First-principles data

AM05 run on RbK₂Mn₂F₇ in #139, Ga substitutional on Mn (Ga(Mn)), substitution level 1/4 (remark: not the ground state; doubtful: it includes the strain energy of another functional's geometry) finished: substitution energy = 0.8 eV
r2SCAN+D3(BJ) run on HfSn₃S₄Se₂Te₂ in #8 finished: density = 5.650 g/cm³, mean distance to the nearest neighbour = 2.624 Å, lattice constant a = 12.63 Å, lattice constant b = 7.560 Å, lattice constant c = 9.105 Å, β of the conventional cell = 133.3 °
DFT-HSE06 run on In4GaP2Sb3 in P1, neutral P vacancy (next to 4 In), 30-atom cell, from the pure elements (remark: doubtful: it includes the strain energy of another functional's geometry) finished: defect formation energy = 2.7 eV
DFT-r2SCAN run on LaScZn₄ in #216, Y substitutional on Sc (Y(Sc)), substitution level 1/4 finished: density of states within about 0.4 eV of the Fermi level = 0.595 states/eV per atom
PBEsol+DMFT run on RhAl in #198 finished: computed band gap = 0.0 eV
DFT-HSE06 run on Ca₂Pt₃ZnSi₄ in #21 finished: density of states within about 0.4 eV of the Fermi level = 0.321 states/eV per atom
vdW-DF2 run on FeRh₂Pt in #119, (100) facet, 5.7 Å thick finished: work function = 5.3 eV
DFT-r2SCAN run on Sr₂Ti₂AsSbOF₂ in #107, (100) facet, 6.1 Å thick finished: mean distance to the nearest neighbour = 2.326 Å, distance between the film's outermost nuclei = 4.299 Å, shortest distance between two atoms = 1.944 Å
TM run on RuIrCu₂Al₈ in #89, neutral Ir vacancy (V(Ir)), supercell of 48 atoms finished: density of states within about 0.4 eV of the Fermi level = 0.416 states/eV per atom
DFT-HSE06 run on MgPb₃S₂Se₂ in #25, neutral Se vacancy (V(Se)) (site 1 of 2), supercell of 32 atoms finished: computed widest gap near the Fermi level = 0.649 eV, computed gap between filled and empty levels = 0.649 eV
r2SCAN+D3(BJ) run on tetradymite-type Sb₂SeTe₂, As substitutional on Se (As(Se)), substitution level 1/13 finished: lattice constant a = 4.188 Å, lattice constant c = 30.48 Å, mean distance from the doped site to its 6 nearest neighbours = 2.922 Å, change in volume per atom = -0.724 %
DFT-r2SCAN run on HfCrFeAl in F-43m, Zn substituting for Fe, 1 in 8 finished: lattice constant a = 6.198 Å, mean distance from the doped site to its 8 nearest neighbours = 2.763 Å, change in volume per atom = 1.193 %
HSEsol run on LaYAlGa in #119 (remark: doubtful: it includes the strain energy of another functional's geometry) finished: energy of mixing from LaYAl2 and LaYGa2 in the Fm-3m structure = 9.082 meV/atom
HSE12s run on Y₈C₃N in #166 finished: density of states within about 0.4 eV of the Fermi level = 0.541 states/eV per atom
DFT-r2SCAN run on Y3CuGa2Al3 in P-62m finished: energy of formation = -0.7 eV per atom
DFT-r2SCAN run on Rb₂PdH₆ in #225, neutral H vacancy (V(H)), 36-atom host supercell, chemical potentials taken from the elemental phases finished: defect formation energy = 1.0 eV